compound; symmetry; functional; remark; formation energy referenced to the Amm2 phases of Ca2Pd2CuGe3 and Sr2Pd2CuGe3 [meV atom⁻¹]
Cu2Pd4Ca3SrGe6; #8; vdW-DF2; doubtful: it includes the strain energy of another functional's geometry; 1.830